DFT results

1. P-3m1 ThCu2P2(0001) on R-3m BaSiF6(11-20): r2SCAN+rVV10 with HSE06 band edges valence offset (film less substrate) 5.79 eV, conduction offset (film less substrate) -4.17 eV
2. Pca21 HfO2(210) on P63/mmc MgMoN2(0001): r2SCAN+rVV10 with HSE06 band edges valence offset (film less substrate) -4.27 eV, conduction offset (film less substrate) 0.49 eV
3. rhombohedral aluminum fluoride (10-14)/cubic aluminum arsenide (110): r2SCAN+rVV10 with HSE06 band edges valence offset (film less substrate) -7.02 eV, conduction offset (film less substrate) 1.75 eV
4. I-42d ZnSiAs2(110) on Fdd2 Au2O3(010): r2SCAN+rVV10 with HSE06 band edges valence offset (film less substrate) 1.30 eV, conduction offset (film less substrate) 0.49 eV
5. tetragonal AlInAs2(100) [zincblende (110)]/tetragonal copper indium diselenide (110): r2SCAN+rVV10 with HSE06 band edges (remark: not checked against measurements) valence offset (film less substrate) 0.18 eV, conduction offset (film less substrate) 0.83 eV
6. tetragonal PZT 50/50 (110) [perovskite (100)]/orthorhombic silicon diselenide (010): r2SCAN+rVV10 with HSE06 band edges valence offset (film less substrate) 1.23 eV
7. P42/mnm FeGa3(111) on Pnma MgB4(100): r2SCAN+rVV10 with HSE06 band edges valence offset (film less substrate) -1.15 eV, conduction offset (film less substrate) -0.90 eV
8. trigonal praseodymium oxyselenide (0001)/rhombohedral molybdenum disulfide (0001): r2SCAN+rVV10 with HSE06 band edges (remark: 4f levels left out) valence offset (film less substrate) 0.67 eV, conduction offset (film less substrate) 2.26 eV